Simulation summary

crystal & case & functional & remark & E(cation, optimized) − E(cation, neutral geometry) [eV] \\
\hline
gaseous ZnCl(OiPr) & name: chloro(isopropoxo)zinc & ωB97M-V//ωB97X-D3(BJ) & the ion is at best metastable & -0.38 \\
gaseous Cu(nacnac)(CO) & name: carbonyl(N,N'-dimethyl-2,4-pentanediiminato)copper & ωB97M-V//ωB97X-D3(BJ) & - & -0.12 \\
gaseous P(NCO)3 & name: tris(isocyanato)phosphine & ωB97M-V//ωB97X-D3(BJ) & - & -0.74 \\
gaseous As(OH)3 & name: trihydroxyarsine & ωB97M-V//ωB97X-D3(BJ) & - & -0.89 \\